Simulation summary

## SrScP (space group No. 129), S_P center, 1 out of 8
hybrid DFT (HSE06) results
energy of substitution: -0.54 eV

## rock-salt HfN, Zr_Hf center, 1 out of 27
DFT (r2SCAN) results
remark: doubtful
energy of substitution: -0.18 eV

## Y2Cu4SnGe3 (space group No. 21), Li_Cu center (site 3 of 3), 1 out of 12
hybrid DFT (HSE06) results
energy of substitution: -0.05 eV

## Pt2NiGa (space group No. 123), Pd_Pt center, 1 out of 16
DFT-PBEsol results
energy of substitution: 0.06 eV

## Ga7N3P4 (space group No. 8), Pb_Ga center (site 4 of 7), 1 out of 21
hybrid DFT (HSE06) results
energy of substitution: 3.24 eV

## CuInCr4S8 (space group F-43m), P substituting for S (next to 3 Cr and 1 In), 1 in 16
DFT-PBEsol results
energy of substitution: 1.36 eV

## MgTi5Ni6 (space group C2/m), Sc substituting for Ti (site 2 of 3), 1 in 10
rev-vdW-DF2 results
remark: doubtful: it includes the strain energy of another functional's geometry
energy of substitution: -0.15 eV

## 6H-ZnS, As_Zn center (site 2 of 3), 1 out of 24
DFT (LDA) results
remark: doubtful: it includes the strain energy of another functional's geometry
energy of substitution: 3.86 eV

## infinite-layer SrCuO2, Pb_Sr center, 1 out of 8
DFT-PBEsol results
energy of substitution: 4.14 eV

## Ag3PSe4 (space group No. 31), Au_P center, 1 out of 4
optB88-vdW results
remark: doubtful: it includes the strain energy of another functional's geometry
energy of substitution: 1.50 eV

## YSc2GaN4 (space group No. 6), Mg_Sc center (site 2 of 2), 1 out of 8
AM05 results
remark: doubtful: it includes the strain energy of another functional's geometry
energy of substitution: 3.46 eV

## ZrTiZn4 (space group No. 216), In_Zn center, 1 out of 16
PET-OMat-S (machine-learned potential) results
energy of substitution: 0.39 eV

## MoN (space group Pm-3m), F substituting for N, 1 in 12
hybrid DFT (HSE06) results
energy of substitution: -2.35 eV

## 2H-BaNiO3, Na_Ba center, 1 out of 6
SOGGA results
energy of substitution: 4.67 eV

## CaLaPt4Sn2 (space group No. 187), Cd_Sn center, 1 out of 8
optB88-vdW results
remark: doubtful: it includes the strain energy of another functional's geometry
energy of substitution: 0.16 eV

## Cu2ZnSnSe4 (space group I-42m), Ge substituting for Se, 1 in 16
PET-OMAD-S (machine-learned potential) results
energy of substitution: 1.83 eV

## V6WSi (space group Pm-3), Ti substituting for V, 1 in 24
r2SCAN+SOC results
energy of substitution: 0.23 eV

## layered perovskite Sr2RuO4 (space group No. 139), Re_Ru center, 1 out of 5
DFT-PBEsol results
remark: doubtful
energy of substitution: -2.01 eV

## BaAuGe (space group No. 194), In_Au center, 1 out of 8
BLYP results
remark: doubtful: it includes the strain energy of another functional's geometry
energy of substitution: 0.23 eV

## Ti5Ge3 (space group No. 193), Nb_Ti center (8-fold site), 1 out of 20
hybrid DFT (HSE06) results
energy of substitution: 0.22 eV

## CuTi2Sb3 (space group No. 115), Ge_Sb center (5-fold site), 1 out of 12
r2SCAN+SOC results
remark: doubtful: it includes the strain energy of another functional's geometry
energy of substitution: 0.55 eV

## ZrTiSe3Te (space group No. 156), Ga_Ti center, 1 out of 4
DFT (r2SCAN) results
remark: doubtful: it includes the strain energy of another functional's geometry
energy of substitution: 2.62 eV

## cubic In2O3, Rh_In center (site 1 of 2), 1 out of 16
SevenNet-l3i5 (machine-learned potential) results
energy of substitution: 2.55 eV

## In2Ga4P5As (space group No. 156), Si_Ga center (site 2 of 4), 1 out of 16
PET-OMat-S (machine-learned potential) results
energy of substitution: 1.00 eV